DFT results

According to r2SCAN+SOC, tetragonal Hf3VIr12 in P4/mmm has a near-Fermi-level density of states (DOS, window half-width ≈ 0.4 eV) of 0.620 states/eV per atom.